DFT results

Crystal	Case	Method	Remark	Integrated spin magnetization in the atom's Voronoi volume [electrons]
m-HfO2	(Cu_i + Sn_Hf) complex, charge 0, spin 1/2, about C1 symmetry, nucleus: Sn with 5 O at 2.03 to 2.21 Å and 1 Cu at 2.45 Å, part of the defect and with the most spin	PBEsol on HSE06 geometries	this charge is never the stable one	0.299
4H-SiC	(B_C + As_Si) complex, 4H polytype, charge +1, spin 1/2, on the quasi-cubic site of C and the quasi-cubic site of Si, about C1 symmetry, nucleus: Si with 3 C at 1.87 to 1.91 Å and 1 B at 1.98 Å, 1.98 Å from the atom with the most spin	DD-PBE0 on HSE06 geometries	probably depends on the cell's size	0.048